DFT results

Compound, Space group, Method, Result
C8H24N4O20P4, P-1, r²SCAN+rVV10, ΔEf -1.1 eV atom⁻¹
Y5Cu2Au3Al15, I4mm, DFT-r2SCAN, "ħω_p 4.03 eV; RMS Fermi velocity 7.12 ×10⁵ m/s; electrical resistivity times electron MFP 23.3 ×10⁻¹⁶ Ω m²; ħω_p,min 2.77 eV; max. plasma freq. 4.53 eV; resistivity × MFP along the best axis 19.0 ×10⁻¹⁶ Ω m²"
orthorhombic Cr4Cu3Se8, Imm2, DFT-HSE06, theoretical energy gap 0.0 eV
orthorhombic Al6Fe5Rh, Cmmm, DFT-r2SCAN, D(EF) 0.28 per eV per atom
monoclinic Cu2S3Y, C2/m, DFT-r2SCAN, shortest Cu–S bond length 2.26 Å; shortest Y–S bond length 2.65 Å
rhombohedral Ba2Ni2Si, R-3m, r²SCAN+rVV10, magnetic moment 0.2 μ_B/atom
cubic GeMgNiRh, F-43m, DFT-r2SCAN, CIE L* 72; colour parameter a* -1; color parameter b* 4; metric chroma C*ab 4
ScHfTa2C4, P2/m, DFT-r2SCAN, D(EF) 0.19 per eV per atom
orthorhombic Mo6NbTa, Amm2, DFT-r2SCAN, imaginary dielectric function ε2 (interband only) at 3 eV 21; imaginary dielectric function ε2 (interband only) at 5 eV 20
Y6NpO12, R-3, DFT-r2SCAN, Np atomic magnetic moment μ(Np) 1.02 μB
Ruddlesden–Popper O7Sr3Ti2, -, DFT-r2SCAN, mn* parallel to the (001) plane 0.45 mₑ
monoclinic Ag2F8HgSn, P2/m, DFT-r2SCAN, theoretical minimum vertical gap between the valence and conduction bands 1.16 eV; theoretical fundamental gap including spin–orbit effects 1.12 eV
monoclinic CoLaO6PbSb, Pc, r²SCAN+U, occupation n_5p per Sb atom 1.0; occupied Sb 5p band center relative to the valence band maximum -5.31 eV; occupation n_2p per O atom 5.0; occupied O 2p band center relative to the valence band maximum -2.87 eV
La3NiPt2Zn3, P-62m, DFT-r2SCAN, D(EF) 0.71 per eV per atom
La3AgSnSe7, P63, r²SCAN+rVV10, K/G 2.00; vl 3.85 km s⁻¹; shear wave velocity 2.11 km s⁻¹; mean acoustic wave velocity 2.35 km s⁻¹; Debye temp. 235 K; minimum lattice thermal conductivity 0.51 W/m·K
orthorhombic Ru6ZnZr5, Immm, DFT-r2SCAN, ⟨V_Bader⟩(Zr) 12.7 Å3; ⟨V_Bader⟩(Ru) 20.5 Å3; ⟨V_Bader⟩(Zn) 13.2 Å3